First-principles data

ωB97M-V/SMD//B3LYP-D4 predicts that Si-N hydrolysis in Si(OSiH₃)(NH₂)₂-NHSiH₃ (SiON cluster model, aqueous, H₃PO₄-assisted) (3 extra explicit H2O, [etchant] = 1 M, associative pathway) (remark: this method missed its lab check; in ωB97M-V/SMD it lies below a neighboring minimum, so is no barrier from that side) has a G_rel of the 4th TS (H transfer, 25 °C, zero at separated reactants) of -40.1 kJ/mol.

r2SCAN-D4/SMD//B3LYP-D4 predicts that the aqueous cleavage of the Si-N bond of SiH(NH2)2-NHSiH3 (a cluster model of hydrogen-rich nitride or polysilazane) by water (3 further explicit waters, in pure water, associative path) (remark: this method missed its lab check) has a G(TS4) − G(separated reactants) for Si-N cleavage at 25 °C of 3.3 kJ/mol and a Gibbs energy ΔG of the post-reactive complex relative to the reactants at infinite separation (25 °C) of -58.1 kJ/mol.

r2SCAN-D4/SMD//B3LYP-D4 gives the Si etch reaction in which HF₂⁻(aq) accompanied by NH₄⁺(aq) cleaves the Si-Si bond of the model cluster Si(SiH₃)F₂-SiH₃ (3 extra explicit H2O, [preassociated etchant] = 1 M, associative mechanism) (remark: this method missed its lab check; in ωB97M-V/SMD it lies below a neighboring minimum, so is no barrier from that side) a G(TS4) − G(separated reactants) at 25 °C (TS4 involving 2 H transfers) of 24.8 kJ/mol.

ωB97M-V/C-PCM//B3LYP-D4 gives the wet-etch step in which aqueous F⁻ breaks the Ge-Sn bond of the GeSn cluster model GeF₃-SnH₃ (3 extra explicit H2O, [etchant] = 1 M, associative pathway) (remark: this method missed its lab check) a free energy ΔG at 25 °C of transition state 4 (formation of the Ge-O bond) relative to the free reactants of 80.4 kJ/mol, a Gibbs energy of the fourth intermediate relative to the separated reactants (with the bond broken and a new group on the center, 25 °C) of 57.8 kJ/mol, a free energy at 25 °C of the 5th transition state, with 2 H transfers, taking the separated reactants as zero of 70.3 kJ/mol and a Gibbs energy ΔG of the post-reactive complex relative to the reactants at infinite separation (25 °C) of -27.6 kJ/mol.

ωB97M-V/SMD//B3LYP-D4 gives the HF/H₃O⁺ pathway for Si–O cleavage of the SiO_xN_y model cluster Si(OSiH₃)₂(NH₂)-OSiH₃ in water (3 extra explicit H2O, [preassociated etchant] = 1 M, associative mechanism) (remark: this method missed its lab check) a G(TS4) − G(separated reactants) for Si-O cleavage at 25 °C of -13.5 kJ/mol and a Gibbs energy ΔG of the post-reactive complex relative to the reactants at infinite separation (25 °C) of -30.9 kJ/mol.

r2SCAN-D4/SMD//B3LYP-D4 predicts that the aqueous cleavage of the Ge-Si bond of GeHF2-SiH3 (a cluster model of SiGe) by F⁻ (3 further explicit waters, etchant at 1 mol/L, associative path) (remark: this method missed its lab check) has a G(TS4) − G(separated reactants) at 25 °C (TS4 involving 2 H transfers) of 114.4 kJ/mol and a Gibbs energy ΔG of the post-reactive complex relative to the reactants at infinite separation (25 °C) of -29.2 kJ/mol.

LC-ωPBE-D3(BJ)/SMD//B3LYP-D4 gives the breaking of the Si-N bond by OH⁻(aq) in SiN_x modeled as the cluster Si(NH₂)(OH)₂-N(SiH₃)₂ (3 extra explicit H2O, [etchant] = 1 M, associative pathway) (remark: this method missed its lab check) a G(TS4) − G(separated reactants) for Si-N cleavage at 25 °C of 54.4 kJ/mol and a Gibbs energy ΔG of the post-reactive complex relative to the reactants at infinite separation (25 °C) of -14.6 kJ/mol.

r2SCAN-D4/SMD//B3LYP-D4 predicts that H₃PO₄-assisted hydrolysis of the Si–N bond in the silicon nitride cluster model Si(NHSiH₃)(OH)₂-NHSiH₃ in aqueous solution (3 extra explicit H2O, [etchant] = 1 M, associative pathway) (remark: this method missed its lab check) has a G(TS4) − G(separated reactants) for Si-N cleavage at 25 °C of 12.4 kJ/mol and a Gibbs energy ΔG of the post-reactive complex relative to the reactants at infinite separation (25 °C) of -39.7 kJ/mol.

ωB97M-V/C-PCM//B3LYP-D4 gives the reaction of the silicon oxynitride model cluster SiF₃-OSi(NH₂)₃ with HF in water to break the Si–O bond (3 extra explicit H2O, [etchant] = 1 M, associative pathway) (remark: this method missed its lab check) a G_rel of the 4th TS (H transfer, 25 °C, zero at separated reactants) of -0.1 kJ/mol, a Gibbs free energy change from the separated reactants to the fourth intermediate (an adduct) at 25 °C of -12.0 kJ/mol, a ΔG of TS5 (Si–O cleavage) vs. separated reactants at 25 °C of -11.9 kJ/mol and a Gibbs energy ΔG of the post-reactive complex relative to the reactants at infinite separation (25 °C) of -31.3 kJ/mol.

ωB97M-V/SMD//B3LYP-D4 predicts that the aqueous reaction of water with the SiO₂ model cluster Si(OSiH₃)₂Cl-OSiH₃ that breaks the Si–O bond (associative reaction in pure water with 3 more waters included explicitly) (remark: this method missed its lab check) has a G(TS4) − G(separated reactants) for Si-O cleavage at 25 °C of 56.4 kJ/mol and a Gibbs energy ΔG of the post-reactive complex relative to the reactants at infinite separation (25 °C) of 29.5 kJ/mol.

ωB97M-V/C-PCM//B3LYP-D4 predicts that aqueous-phase oxidation of the silicon–hydrogen bond in Si(OH)F₂-H by peroxyacetic acid (extra explicit H2O: 3, etchant: 1 mol/L, reaction type: multistep oxidation) (remark: this method missed its lab check; probably too high, as this functional overestimates saddles with a long O-O bond) has a Gibbs energy of the fourth transition state relative to the separated reactants (H-O forms, Si-H breaks and O-O breaks, 25 °C) of 88.9 kJ/mol.

ωB97M-V/SMD//B3LYP-D4 predicts that the cleavage of the Si-N bond in SiH(NH₂)₂-NHSiH₃ (a model cluster for hydrogen-rich silicon nitride or polysilazane) by aqueous H₃PO₄ (3 extra explicit H2O, [etchant] = 1 M, associative pathway) (remark: this method missed its lab check; in ωB97M-V/SMD it lies below a neighboring minimum, so is no barrier from that side) has a G_rel of the 4th TS (H transfer, 25 °C, zero at separated reactants) of -49.4 kJ/mol.